DFT results

Task: estimate the PBEsol result for a ruthenium-for-cobalt substitution (Ru_{Co}) in PuCo₂ (Fd-3m, #227) (1/16 substitution) (remark: doubtful).
Answer: density of states N(E) averaged over approximately EF ± 0.4 eV 2.259 states/eV per atom, spin polarisation near the Fermi level 71.16 %, net spin magnetic moment per cell 26.18 Bohr magnetons and largest local magnetic moment (spin contribution) 4.474 Bohr magnetons

Q: What does HISS give for ZrSn4S10 (C2/m)?
A: The computed smallest valence-to-conduction band gap at the same k-point is 2.401 eV and the directionally averaged hole effective mass (harmonic mean) is 0.678 m_0.

Task: estimate the r2SCAN result for La₈PtAu₂ (C2/m, #12).
Answer: mean atomic volume 30.9 A^3/atom

Q: What does r2SCAN+rVV10 give for the (11-20) surface of CoRhF6 (R-3) (5.0 Å film)?
A: The net magnetic moment μ is 0.50 μB/atom.

Task: estimate the PBEsol result for TiTaSn (I4/mmm).
Answer: mean atomic volume 19.0 A^3/atom

Task: estimate the PBEsol result for a (11-20) slab of Ti₂PBi (P6₃/mmc, #194) (7.3 Å thin film).
Answer: γ_surf 1.59 J m-2

Task: estimate the HSE06+D3 result for a freestanding sheet of SbAsTe₃ (Pnma, #62) (1 ML).
Answer: electron affinity (EA) 3.93 eV

Q: What does PET-OMat-S+D3(BJ) (machine-learned potential) give for a neutral vacant gallium site (Va_{Ga}) (next to 1 Ga and 3 Se) in ordered In₀.₂₅Ga₀.₇₅Se₀.₇₅S₀.₂₅ (R3m, #160) (pure-element reservoirs, 32-atom supercell)?
A: The energy of formation is 2.67 eV.

Q: What does r2SCAN+D3(BJ)-ATM give for a neutral Te vacancy (site 4 of 7) in Zr3TiSeTe7 (P3m1) (36-atom cell, from the pure elements)?
A: The energy of formation is 2.79 eV.

Task: estimate the HSE06 result for the (100) surface of WCo2Ni (I-4m2) (7.1 Å film).
Answer: net magnetic moment μ 0.83 μB/atom

Q: What does r2SCAN give for Pd5Au (C2/m)?
A: The mean atomic volume is 15.3 A^3/atom.

Q: What does LDA give for WPd₅Pt₃ (Imm2, #44)?
A: The density of states N(E) averaged over approximately EF ± 0.4 eV is 0.846 states/eV per atom.